r2SCAN on r2SCAN+rVV10 geometries gives a Ru atom (bonded to 8 C, and to W of the surface) of intact adsorbed RuCpEt(CO)2 on bare W(110) (coverage 0.88 per nm²) a Bader charge of Ru (ground state) of 0.51 e, a Bader charge of Ru (with the core hole, counting its charge) of 0.17 e and an adsorbate's gain of Bader electrons with the core hole (which overstates the charge transfer) of 0.98.